When HgHfF6 (space group R-3) is calculated with DFT-HSE06, the calculated energy band gap is 5.81 eV.

We ran DFT-r2SCAN on tetragonal Al1 N4 Nb1 Sr2 (space group #99) and found that its calculated energy band gap is 0.59 eV.

When CsAu (space group P213) is calculated with DFT-r2SCAN, the calculated energy band gap is 2.52 eV. When CsAu (CsCl type, Pm-3m) is measured, the optical gap is 2.6 eV (298 K).

When rhombohedral Al(NO₃)(SeO₃)·6H₂O (space group #146) is calculated with DFT-HSE06, the calculated energy band gap is 4.20 eV.